First-principles data

Task: estimate the PBEsol result for FeNiB2 in I-4m2, no. 119 (under biaxial strain of -3% in the (110) plane).
Answer: density of states within about 0.2 eV of the Fermi energy 0.588 states/eV per atom, spin polarisation of the electronic states near the Fermi level -60.70 %, largest atomic spin magnetic moment 0.850 μB, elastic strain energy 28.38 meV per atom and average in-plane normal stress (+ tensile, − compressive) -20.38 GPa